fluorinated monoclinic HfO2(-111), with 18.3 F per nm², ligand transfer F* + CH3COOH → CH3COO* + HF, which hands CH3COO to a top Hf atom (originally bonded to 5 F and 3 O), 1.31 nm² cell by r²SCAN+rVV10 (remark: not checked against measurements; the starting site has a lower form; the surface is metastable, as it has a lower form) → binding energy of the reactant on the surface before reaction (negative if bound) -1.50 eV
aqueous HF plus H₃PO₄ cleavage of the Si-O bond at Si(OH)₂-O in the strained SiO₂ ring model Si(OH)₂O(SiH₂O), extra explicit H2O: 3, etchant: 1 mol/L, preassociated, mechanism: associative by ωB97M-V/C-PCM//B3LYP-D4 (remark: this method missed its lab check) → Gibbs free energy of the reactant complex relative to the separated reactants at 25 °C 11.1 kJ mol⁻¹, ΔG at 25 °C from the separated reactants to the first transition state (Si–F bond formation with hydrogen transfer) 22.9 kJ mol⁻¹, G(adduct intermediate) − G(separated reactants) at 25 °C -16.2 kJ mol⁻¹, free energy of the product complex with respect to the isolated reactants at 25 °C -97.0 kJ mol⁻¹